## Ca3MgN (Pm-3m), Pb substituting for Mg, 1 in 8
vdW-DF-cx results
remark: doubtful: it includes the strain energy of another functional's geometry
substitution energy: -1.95 eV

## AlPd3La2Si4 (P-4m2), neutral H interstitial, 40-site supercell, all Δμ = 0 relative to the elemental phases
DFT-r2SCAN results
defect formation energy: 0.55 eV

## Sn2Ru (I4/mcm), Mg-on-Sn substitution, 1 of 16 replaced
DFT-r2SCAN results
lattice constant a: 6.372 Å
lattice constant c: 5.776 Å
mean distance from the doped site to its 15 nearest neighbours: 3.219 Å
change in volume per atom: -0.193 %

## Sc3In2AlN6 (P-3m1), P substituting for N (site 3 of 3), 1 in 18
DFT-HSE06 results
calculated widest gap near the Fermi level: 2.013 eV
calculated gap between filled and empty levels: 2.013 eV

## Sc3In2Se6 (C2/m)
HSEsol results
calculated band gap: 0.00 eV

## HgMgZn2Te4 (Pm)
PET-OMat-S (machine-learned potential) results
transverse speed of sound in a polycrystal: 1.743 km/s
elastic Debye temperature: 181.8 K

## MnCr2WO8 (Cmmm), neutral Cr vacancy, 24-atom cell
DFT-HSE06 results
remark: not the ground state
density of states within about 0.4 eV of the Fermi level: 0.005 states/eV per atom
net spin moment of the cell: 12 μB
largest spin moment on one atom: 2.852 μB

## Mg3Ba (Fm-3m), (110)-oriented surface, 16.5 Å thick film
DFT-HSE06 results
work function: 2.59 eV

## Mn4UP2 (P42/mnm), (001)-oriented surface, 3.6 Å thick film
DFT (LDA) results
remark: doubtful
work function: 4.55 eV

## PtSeTe (C2/m)
mBEEF results
calculated band gap: 0.00 eV

## ordered Cd0.25Hg0.75S0.25Se0.75 (Amm2)
DFT-r2SCAN results
calculated band gap: 0.00 eV

## InSb3S6 (Cmc21), freestanding sheet, layer count 2
sX-LDA results
calculated band gap: 1.71 eV

## W6PCl17 (Imm2), neutral Cl interstitial, 24-site supercell, all Δμ = 0 relative to the elemental phases
optB88-vdW results
remark: doubtful: it includes the strain energy of another functional's geometry
defect formation energy: 1.45 eV

## AuPd2Si4 (R-3m)
rev-vdW-DF2 results
density of states within about 0.2 eV of the Fermi level: 0.286 states/eV per atom

## GaCu2Ca2 (C2/c), (100)-oriented surface, 13.7 Å thick film
HSE12s results
density of states within about 0.2 eV of the Fermi level: 0.410 states/eV per atom

## BaInAs (Pnma), (100) surface, 7.8 Å film
DFT (LDA) results
remark: doubtful: it includes the strain energy of another functional's geometry
surface energy: 0.80 J/m2